{"compound": "monoclinic WAlO₄", "space_group": "C2/m", "experimental value": "density = 7.69 g/cm³ (single crystal)", "method": "HSE06", "computed lowest direct bandgap [eV]": 2.39, "ρ [g/cm^3]": 7.73, "formation energy ΔE_cp relative to the most competing phases [meV per atom]": -12}
{"compound": "rhombohedral AlNiAgBr₆", "space_group": "R3", "method": "HSE06", "computed lowest direct bandgap [eV]": 3.22, "computed band gap with SOC [eV]": 3.16}
{"compound": "CsHTe", "space_group": "Pnna", "method": "HSE06", "computed lowest direct bandgap [eV]": 3.11, "computed band gap with SOC [eV]": 3.02, "ρ [g/cm^3]": 4.14, "formation energy ΔE_cp relative to the most competing phases [meV per atom]": 40}
{"compound": "triclinic Cr₄O₁₁As₂", "space_group": "P-1", "method": "HSE06", "computed lowest direct bandgap [eV]": 3.40}
{"compound": "vaterite-type LuBO₃", "space_group": "C2/c", "experimental value": "LuBO3 (phase not stated): density = 6.9 g/cm³", "method": "r2SCAN0", "computed lowest direct bandgap [eV]": 8.58, "computed band gap with SOC [eV]": 8.49, "ρ [g/cm^3]": 7.51, "formation energy ΔE_cp relative to the most competing phases [meV per atom]": -52}
{"compound": "orthorhombic CsFrS", "space_group": "Pnma", "method": "HSE06", "computed lowest direct bandgap [eV]": 2.86, "computed band gap with SOC [eV]": 2.69}
{"compound": "Cs2CaH2Cl2", "space_group": "I4/mmm", "method": "HSE06", "computed lowest direct bandgap [eV]": 5.30}
{"compound": "rhombohedral PaGdO₄", "space_group": "R-3m", "method": "HSE06", "computed lowest direct bandgap [eV]": 5.04}